Simulation summary

Ag2HgSiTe4 (I-42m); hybrid DFT (HSE06); theoretical band gap: 0.68 eV
CePmCl5 (P21/m); r2SCAN+U shifted to the HSE06 gap; refractive index at long wavelengths: 2.15; electronic permittivity: 4.63; refractive index at 589 nm: 1.82; birefringence at long wavelengths: 0.485; birefringence at 589 nm: 0.782; onset of direct absorption at 1 per μm: 1.50 eV
Bi2CeLi3S6 (C2/m); DFT (r2SCAN); energy above hull: 8 meV/atom; cohesive energy: 3.84 eV/atom; density: 4.86 g/cm³
HgTl4Br6 (P4/mnc); r2SCAN+rVV10; mean Bader basin volume (Tl): 29.3 Å³; mean Bader basin volume (Hg): 21.5 Å³; mean Bader basin volume (Br): 33.7 Å³